Within DFT (r2SCAN), hexagonal HfBe<sub>2</sub> in No. 191 is found to have a modulus of rigidity of 111 GPa and a Young's modulus E of 260 GPa.
triclinic SrZnV(PO<sub>4</sub>)<sub>2</sub> in No. 2 was studied in r²SCAN+U, where its modulus of rigidity equals 45 GPa and its Young's modulus E equals 115 GPa.
tetragonal ThMn<sub>2</sub>Ge<sub>2</sub> in No. 139 was studied in DFT (r2SCAN), where its modulus of rigidity equals 64 GPa and its Young's modulus E equals 158 GPa.
monoclinic ZrNb<sub>4</sub> in No. 12 was studied in DFT (r2SCAN), where its modulus of rigidity equals 15 GPa and its Young's modulus E equals 44 GPa.
tetragonal NbV<sub>2</sub>P in No. 86 was studied in DFT (r2SCAN), where its modulus of rigidity equals 89 GPa and its Young's modulus E equals 234 GPa.
trigonal Ti<sub>2</sub>Ta<sub>3</sub>Mo<sub>4</sub> in No. 164 was studied in DFT (r2SCAN), where its modulus of rigidity equals 56 GPa and its Young's modulus E equals 154 GPa.
Within DFT (r2SCAN), alpha-V<sub>2</sub>O<sub>5</sub> is found to have a modulus of rigidity of 35 GPa and a Young's modulus E of 88 GPa.
Within r²SCAN+rVV10, rhombohedral YSc<sub>3</sub>S<sub>6</sub> in No. 148 is found to have a modulus of rigidity of 28 GPa and a Young's modulus E of 75 GPa.
Within DFT (r2SCAN), orthorhombic Sr<sub>2</sub>Zn<sub>2</sub>Al in No. 71 is found to have a modulus of rigidity of 21 GPa and a Young's modulus E of 52 GPa.
Within DFT (r2SCAN), Sr3Ga2As4 in C2/c is found to have a modulus of rigidity of 28 GPa and a Young's modulus E of 70 GPa.
Within r²SCAN+rVV10, rhombohedral Al4C3 in R-3m is found to have a modulus of rigidity of 124 GPa and a Young's modulus E of 301 GPa.
Within DFT (r2SCAN), orthorhombic LuMn<sub>2</sub>O<sub>5</sub> in No. 55 is found to have a modulus of rigidity of 94 GPa and a Young's modulus E of 241 GPa.
gamma''-FeN was studied in DFT-PBEsol, where its modulus of rigidity equals 78 GPa and its Young's modulus E equals 215 GPa.
monoclinic MnOsGe in No. 12 was studied in DFT (r2SCAN), where its modulus of rigidity equals 82 GPa and its Young's modulus E equals 214 GPa.
Ac3Zn2Si4 in C2/m was studied in r²SCAN+rVV10, where its modulus of rigidity equals 61 GPa and its Young's modulus E equals 146 GPa.
orthorhombic Ca<sub>2</sub>MoO<sub>4</sub> in No. 61 was studied in r²SCAN+U, where its modulus of rigidity equals 58 GPa and its Young's modulus E equals 154 GPa.
tetragonal Ba<sub>4</sub>LaO<sub>5</sub> in No. 79 was studied in r²SCAN+rVV10, where its modulus of rigidity equals 40 GPa and its Young's modulus E equals 103 GPa.
Within DFT (r2SCAN), orthorhombic Sc<sub>3</sub>Ni<sub>3</sub>Al in No. 63 is found to have a modulus of rigidity of 40 GPa and a Young's modulus E of 107 GPa.
tetragonal MgBeTe<sub>2</sub> in No. 122 was studied in DFT (r2SCAN), where its modulus of rigidity equals 23 GPa and its Young's modulus E equals 60 GPa.
Within DFT (r2SCAN), triclinic W<sub>2</sub>Al<sub>3</sub>Ge in No. 1 is found to have a modulus of rigidity of 103 GPa and a Young's modulus E of 259 GPa.
cubic ordered Zr<sub>0.75</sub>Ti<sub>0.25</sub>N in No. 221 was studied in DFT (r2SCAN), where its modulus of rigidity equals 166 GPa and its Young's modulus E equals 410 GPa.
Within DFT (r2SCAN), tetragonal CaZnBi<sub>2</sub> in No. 139 is found to have a modulus of rigidity of 19 GPa and a Young's modulus E of 48 GPa.
hexagonal LaAuO<sub>2</sub> in No. 194 was studied in DFT (r2SCAN), where its modulus of rigidity equals 18 GPa and its Young's modulus E equals 52 GPa.
orthorhombic YNiAl<sub>4</sub> in No. 63 was studied in DFT (r2SCAN), where its modulus of rigidity equals 67 GPa and its Young's modulus E equals 164 GPa.